Q: What does r2SCAN meta-GGA give for hafnium at the Mo(110)//bcc Ta(110) coincidence interphase boundary (one solute atom per 0.63 nm², matched at 9:8 surface cells, rotated by 19.5°, Ta strained by 1.1% and 1.1%) (remark: this method missed its lab check; an idealized interface, with no sites tried inside the Ta; an atom of the conductor has entered the other material)?
A: The free-surface minus interface segregation energy per solute atom (Rice-Wang, negative = embrittling), with the solute on the Mo fracture surface is -0.87 eV and the change in work of separation per unit area (solute on the Mo fracture surface) is -0.22 J m⁻².

Q: What does DFT (PBEsol) give for B substituted for Si at the coincidence interface of tetragonal MoSi2(110) and the N-terminated wurtzite AlN(000-1) surface (one solute atom per 0.71 nm², matched at 4:9 surface cells, rotated by 0.1°, AlN strained by -2.8% and -3.1%) (remark: the same calculation in r2SCAN missed its lab check; an idealized interface, with no sites tried inside the AlN; the fracture surfaces are metastable; the conductor would break within itself first; includes a transfer of charge that parted faces wouldn't have)?
A: The Rice-Wang embrittlement energy per solute atom, signed negative for embrittlers and positive for cohesion enhancers, solute ending up on the AlN fracture surface is -5.40 eV.

Task: estimate the r2SCAN meta-GGA result for substitutional Cu on the Al site at the RuAl(110)/Ti(0001) coincidence interface (one solute atom per 1.26 nm², matched at 10:18 surface cells, rotated by 5.3°, Ti strained by -2.2% and -4.2%) (remark: this method missed its lab check; an idealized interface, with no sites tried inside the Ti; a lower structure may exist; a lower, rearranged form isn't counted; the conductor would break within itself first).
Answer: free-surface minus interface segregation energy per solute atom (Rice-Wang, negative = embrittling), with the solute on the Ti fracture surface 1.67 eV and change in work of separation per unit area (solute on the Ti fracture surface) 0.21 J m⁻²

Task: estimate the rev-vdW-DF2 result for Ti at the coincidence interface between Rh(111) and bilayer graphene (one solute atom per 0.81 nm², matched at 13:16 surface cells, rotated by 13.9°, graphene strained by -1.6% and -1.6%) (remark: the same calculation in r2SCAN missed its lab check; an idealized interface, with no sites tried inside the graphene).
Answer: Rice-Wang strengthening energy η per solute atom (η < 0 for embrittlement, solute on the graphene side after separation) 6.57 eV

Q: What does RPBE give for interstitial N at the coincidence interface of tetragonal MoSi2(110) with β-Si3N4(0001) (one solute atom per 0.53 nm², matched at 3:1 surface cells, rotated by 29.9°, Si3N4 strained by 3.1% and 2.8%) (remark: the same calculation in r2SCAN missed its lab check; an idealized interface, with no sites tried inside the Si3N4; the fracture surfaces are metastable; holds only for this coverage, as the guest rebuilds the face; includes a transfer of charge that parted faces wouldn't have)?
A: The Rice-Wang embrittlement energy per solute atom, signed negative for embrittlers and positive for cohesion enhancers, solute ending up on the Si3N4 fracture surface is 1.43 eV.

Task: estimate the DFT (PBEsol) result for Ag at the coincidence interface of Ir(111) with β-Si3N4(0001) (one solute atom per 1.60 nm², matched at 25:3 surface cells, rotated by 30°, Si3N4 strained by 3.2% and 3.2%) (remark: the same calculation in r2SCAN missed its lab check; an idealized interface, with no sites tried inside the Si3N4; the fracture surfaces are metastable; includes a transfer of charge that parted faces wouldn't have).
Answer: Rice-Wang embrittlement energy per solute atom, signed negative for embrittlers and positive for cohesion enhancers, solute ending up on the Si3N4 fracture surface 0.57 eV

Task: estimate the RPBE result for Al substituting for Si at the symmetric Σ3 [1-10] tilt grain boundary with (112) boundary plane in fluorite CoSi2 (one solute atom per 1.04 nm²) (remark: not checked against measurements; the fracture surfaces are metastable).
Answer: Rice-Wang ΔW_sep per solute, most favorable free-surface site on either side of the fracture (< 0 embrittling) 0.06 eV

Task: estimate the DFT (PBEsol) result for Ir at the coincidence boundary between Mo (001) and TiN (001) (one solute atom per 0.79 nm², matched at 8:9 surface cells, rotated by 45°, TiN strained by -0.7% and -0.7%) (remark: the same calculation in r2SCAN missed its lab check; an idealized interface, with no sites tried inside the TiN).
Answer: free-surface minus interface segregation energy per solute atom (Rice-Wang, negative = embrittling), with the solute on the Mo fracture surface 1.14 eV

Q: What does DFT (PBEsol) give for Zn at the Σ11 (332)[1-10] symmetric tilt grain boundary in fcc Cu (one solute atom per 1.20 nm²) (remark: only its sign in r2SCAN was checked against measurements)?
A: The Rice-Wang ΔW_sep per solute, most favorable free-surface site on either side of the fracture (< 0 embrittling) is -0.15 eV.

Task: estimate the r2SCAN meta-GGA result for Mg substituting for Ir at the Σ5 (310)[001] symmetric tilt grain boundary in CsCl-type IrAl (one solute atom per 0.85 nm²) (remark: not checked against measurements).
Answer: solute-induced change in the work of separation per solute atom in the Rice-Wang model, solute staying where cleavage leaves it (negative = embrittling) -1.45 eV, segregation-induced change in ideal work of fracture per unit area, solute staying at its as-cleaved site -0.27 J m⁻² and surface binding energy of the solute with respect to a substitutional site in bulk IrAl, solute left in place on cleavage, negative for binding -2.51 eV

Task: estimate the RPBE result for magnesium at the coincidence-lattice interface between Cu(111) and the C-terminated (-1-1-1) face of cubic 3C-SiC (one solute atom per 0.72 nm², matched at 13:9 surface cells, rotated by 13.9°, SiC strained by -1.4% and -1.4%) (remark: the same calculation in r2SCAN missed its lab check; an idealized interface, with no sites tried inside the SiC).
Answer: free-surface minus interface segregation energy per solute atom (Rice-Wang, negative = embrittling), with the solute on the Cu fracture surface 0.54 eV

Task: estimate the DFT (PBEsol) result for Ag segregated at the Σ5 (210)[001] symmetric tilt grain boundary in bcc W (one solute atom per 0.90 nm²) (remark: only its sign in r2SCAN was checked against measurements).
Answer: solute-induced change in the work of separation per solute atom in the Rice-Wang model, solute staying where cleavage leaves it (negative = embrittling) -0.48 eV